{"formula": "amorphous In-Ga-Zn oxide (In:Ga:Zn = 3:1:1)", "case": "O atom (bonded to 3 In and 1 Ga; 3.93 Å from the defect) at an O vacancy holding one H (charge -1; as H on metal; the missing O was bonded to 2 In and 2 Zn; nearest metals Ga at 1.6 Å, In at 1.6 Å, Zn at 2.1 Å, Ga at 3.2 Å and Zn at 3.4 Å)", "xc": "DFT (r2SCAN)", "remark": "such values missed their lab check; a learned potential made the glass; it may ionize in a larger cell; metals trap two of the electrons, and in HSE06 such forms are almost never as stable as charge +1", "quadrupole coupling C_Q of ¹⁷O [MHz]": 1.63, "field-gradient asymmetry η": 0.28}
{"formula": "HfRh3", "sg": "Pm-3m, no. 221", "xc": "RPBE", "lattice constant a [Å]": 3.972, "measured": "a = 3.911 Å (Cu3Au type)"}
{"formula": "single Ru adatom on the W(100) surface", "xc": "DFT-PBEsol", "remark": "the same calculation in r2SCAN+rVV10 missed its lab check on metal adatoms", "adsorption energy from the free atom (negative if bound) [eV]": -8.018}
{"formula": "m-HfO2(-111) chlorinated to 9.2 Cl per nm²", "case": "reaction Hf(dmae)2* + 2 Cl* → Hf vacancy + HfCl2(dmae)2(g) (dmae = 2-dimethylaminoethoxide) at a top Hf atom (originally bonded to 4 O and 3 Cl), 1.31 nm² surface cell", "xc": "ωB97M-V//r2SCAN+rVV10", "remark": "not checked against measurements; includes the strain of a crowded layer; may include a rearrangement of the surface", "desorption energy of the etch product [eV]": 2.35}
{"formula": "the aqueous equilibrium [Mn(H2O)6]²⁺ + C3H3N2⁻ ⇌ [Mn(C3H4N2)(OH)(H2O)4]⁺ + H2O", "case": "ligand, in any protonation state: imidazole", "xc": "ωB97M-V/C-PCM//B3LYP-D4 with no outer waters", "remark": "the same calculation in ωB97M-V/SMD missed its lab check", "log10 of the binding constant at 25 °C": 12.7}
{"formula": "β-Ga2O3 (C2/m) with Nb on 4.17% of the Ga sites (1.6×10²¹ cm⁻³)", "case": "periodic array of neutral dopants, site beside 6 O, at the undoped r2SCAN lattice, a competing form, moved to the site beside 4 O, site symmetry m", "xc": "DFT (r2SCAN)", "remark": "not checked against measurements", "energy relative to the preferred form with site symmetry m [eV]": 0.74, "mean nearest-neighbor distance of Nb [Å]": 1.941, "shortest nearest-neighbor distance of Nb [Å]": 1.873, "longest nearest-neighbor distance of Nb [Å]": 1.985, "displacement of Nb from the lattice site [Å]": 0.41, "magnetic moment per dopant [μB]": 1.08}
{"formula": "amorphous SiO2 with 4.1 OH groups/nm²", "case": "N atom (in a molecule with no bond to the surface; bonded to 2 C and Sn; accepting an H bond from O) of intact adsorbed Sn(NMe2)4, surface coverage 0.69 nm⁻²", "xc": "r2SCAN ΔSCF on r2SCAN+rVV10 geometries", "remark": "its lab check passed, but had no case like this; one small patch, and a learned potential made the glass; the surface is metastable, as it has a lower form; at best metastable, as a reacted form is lower", "core-level N 1s binding energy (from the vacuum level of the adsorbate-free surface, calibrated to one measured line) [eV]": 404.73}
{"formula": "amorphous In-Ga-Zn oxide (In:Ga:Zn = 1:4:1)", "case": "Ga atom (bonded to 4 O; 3.82 Å from the defect) at interstitial H (charge -1; as a hydroxyl; nearest metals Ga at 2.4 Å, Zn at 2.5 Å, Zn at 2.5 Å, Ga at 2.8 Å and In at 3.0 Å)", "xc": "DFT (r2SCAN)", "remark": "not checked against measurements; a learned potential made the glass; it may ionize in a larger cell; metals trap two of the electrons, and in HSE06 such forms are almost never as stable as charge +1; without the cell's charged background, about 0.2 eV higher per unit of positive charge; with the core hole its sign may differ", "initial-state Ga 1s binding-energy shift (relative to its element's mean in the defect-free film) [eV]": 0.01, "initial-state Ga 1s binding-energy shift (relative to the same atom without the defect) [eV]": 0.03}